Crystal	Space group	Method	Result
Ac3InN	Pm-3m	phonons alone in PBEsol, at 300 K	mean free path of electrons at 300 K 6.5 nm
MgThS3	Cmcm	GGA-PBEsol	magnetic moment 0.00 μB per atom